| formula | case | theory | remark | (+1/0) charge transition level above the VBM of 4H-SiC [eV] | (0/-1) charge transition level above the VBM of 4H-SiC [eV] |
|---|---|---|---|---|---|
| interstitial C near the interface of SiO2 on the polar faces of 4H-SiC | 0.9 Å into the amorphous SiO2 from interface 1, the Si face, (0001), of 4H-SiC against SiO2, bonded to 1 C + 1 O + 1 Si at charge +2, bonded to 1 C + 2 Si at charge -2 | TASK | one site in one model; the defect moves or rebonds away from this site; the same calculation in HSE06 missed its lab check | 1.19 | 2.31 |